Calculations on ZrPo$_3$Cl$_6$ [P2, monoclinic] with r2SCAN with spin-orbit coupling yield a r²SCAN conduction-band-edge Rashba constant of 1.28 eV Å, a single-axis share of the spin texture at the conduction band minimum in r²SCAN of 99 %, an overall uniaxial spin fraction at the conduction band minimum in r²SCAN of 95 % and a valley splitting energy at the top of the valence band with the r2SCAN meta-GGA of 0.000 meV.
Calculations on TaNbTe$_2$I$_2$ [Cm, monoclinic] with r2SCAN with spin-orbit coupling yield a r²SCAN conduction-band-edge Rashba constant of 0.25 eV Å, a single-axis share of the spin texture at the conduction band minimum in r²SCAN of 100 %, an overall uniaxial spin fraction at the conduction band minimum in r²SCAN of 90 % and a valley splitting energy at the top of the valence band with the r2SCAN meta-GGA of 0.000 meV.
Calculations on InGa$_2$AlSb$_4$ [Pmn2$_1$, orthorhombic] with r2SCAN with spin-orbit coupling yield a r²SCAN conduction-band-edge Rashba constant of 0.53 eV Å, a single-axis share of the spin texture at the conduction band minimum in r²SCAN of 60 %, an overall uniaxial spin fraction at the conduction band minimum in r²SCAN of 60 % and a valley splitting energy at the top of the valence band with the r2SCAN meta-GGA of 0.000 meV.
With r2SCAN with spin-orbit coupling, we obtain for PbInSeBr [R3m] a r²SCAN conduction-band-edge Rashba constant of 1.60 eV Å, a single-axis share of the spin texture at the conduction band minimum in r²SCAN of 50 %, an overall uniaxial spin fraction at the conduction band minimum in r²SCAN of 50 % and a valley splitting energy at the top of the valence band with the r2SCAN meta-GGA of 0.000 meV.
Calculations on LiInS2 [Pmc21] with r2SCAN with spin-orbit coupling yield a r²SCAN conduction-band-edge Rashba constant of 0.00 eV Å and a valley splitting energy at the top of the valence band with the r2SCAN meta-GGA of 0.000 meV.